Calculated properties

Q: What does DD-r2SCANH give for GeSiO4 in #47?
A: The calculated band gap is 6.70 eV.

Task: estimate the r2SCAN+SOC result for the (10-10) surface of Sc6RuGa2 in P-62m (6.6 Å film).
Answer: calculated band gap 0.00 eV

Q: What does GW (G0W0@HSE06) give for potassium hexachloromanganate(IV) in #225?
A: The calculated band gap is 3.54 eV.

Task: estimate the HISS result for NiCuZnAl in #99.
Answer: calculated band gap 0.00 eV

Q: What does HISS give for TiCu2(1 0 0) in #63 (15.7 Å film)?
A: The calculated band gap is 0.00 eV.

Task: estimate the r2SCAN+D3(BJ)-ATM result for Zr4AsSe2S3 in C2/m.
Answer: calculated band gap 0.00 eV

Task: estimate the HSE06 result for the (100) surface of MgZn2SSe2 in I-4m2 (9.9 Å film).
Answer: calculated band gap 3.18 eV

Task: estimate the r2SCAN+rVV10 result for a 2D form of WMo2Se3Te3 in #8 (2 layers).
Answer: calculated band gap 1.22 eV